- MgLiCuSnS4 (I-4): hybrid DFT (HSE06) (remark: without LO-TO splitting) highest zone-center phonon 375 cm-1